Simulation summary

ordered Hf₀.₈Zr₀.₂S₁.₆Te₀.₄ (C2/m, monoclinic), 2D slab, 2-layer stack
functional: BEEF-vdW
ionization potential: 5.32 eV

InAl₂NAs₂ (P3m1, trigonal)
functional: PET-OMat-S (machine-learned potential)
volume: 20.7 Å³ per atom

Sn₃Si₄C₃ (P1, triclinic), neutral interstitial O atom, 30-atom supercell, elemental reference states
functional: r2SCAN+D3(BJ)-ATM
formation energy: -3.03 eV

Pt₃Cu (112̄0) (R3̄m, rhombohedral), thickness t = 6.8 Å
functional: optPBE-vdW
calculated band gap: 0.00 eV